Simulation summary

Task: estimate the AM05 result for ordered Ge2.5Si0.5C (R3m) (biaxial ε∥ = +1%, (0001) plane).
Answer: calculated band gap 0.0 eV

Q: What does GLLB-SC give for SnSiSe2F2 (Pmn21)?
A: The calculated smallest direct gap is 2.637 eV.